LuIn2 intermetallic (P6/mmm, no. 191)
functional: WC
density of states within about 0.2 eV of the Fermi energy: 0.404 states/eV per atom
Fermi-surface average of v_F: 6.232 10⁵ m/s

ordered TiSe1.5Te0.5 (P-6m2, no. 187), on the lattice of Mo2Se3Te
functional: HSE06+D3(BJ)
density of states within about 0.4 eV of the Fermi energy: 0.330 states/eV per atom

NbW6Al intermetallic (P4/mmm, no. 123)
functional: WC
density of states within about 0.2 eV of the Fermi energy: 0.750 states/eV per atom

rubidium bismuth vanadium oxide (RbBiV2O6) (I-42m, no. 121)
functional: PET-OMat-S (machine-learned potential)
lowest q = 0 optical phonon frequency ν_opt (minus sign if imaginary): -621.4 1/cm

BaAlInPo4 (P4222, no. 93)
functional: PET-MAD-S 1.6 (machine-learned potential)
transverse elastic wave velocity in the polycrystal: 1.341 km/s
elastic-constant Debye temperature T_D: 130.3 K

ordered BBr1.5I1.5 (P-6, no. 174), at 1 GPa
functional: HSE06+D3
lattice parameter a: 6.747 Å
c lattice constant: 6.907 Å
mass per unit volume: 3.915 g/cm^3
average nearest-neighbor distance: 1.998 Å
mean radius of the first coordination shell around the bromine site: 1.893 Å

Rb2CrCl2Br2 (I4/mmm, no. 139), spins alternating (101) planes
functional: HSEsol
magnetization M: 0.00 μB per atom

Hf2FeCo6 intermetallic (C2/m, no. 12), +1% biaxial strain in the (010) plane
functional: PET-OMat-S (machine-learned potential)
volume: 12.9 Å3/atom

PtHg5 intermetallic (P-62m, no. 189)
functional: GGA-PBEsol
enthalpy of formation: 0.10 eV/atom

Sc2Ti2O7 (Fd-3m)
functional: HSE
volume: 10.7 Å3/atom

ZnPo (P63mc, no. 186)
functional: HSE
incompressibility: 40 GPa

PrTeCl (P4/nmm)
functional: TASK
largest single-site spin moment (m_max): 1.930 μB

VRu (Imma)
functional: PET-OMat-S (machine-learned potential)
enthalpy of formation: -0.21 eV/atom

rubidium barium iridium oxide (Rb2BaIrO4) (I-4m2, no. 119), on the lattice of K2BaIrO4
functional: optPBE-vdW
largest single-site spin moment (m_max): 1.562 μB

As4Te3S3 (Cm), +2.4% biaxial strain in the (001) plane
functional: r2SCAN+D4
computed energy gap: 0.72 eV

Ir2RhSe8 (P-1)
functional: PET-OMAD-S (machine-learned potential)
enthalpy of formation: -0.37 eV/atom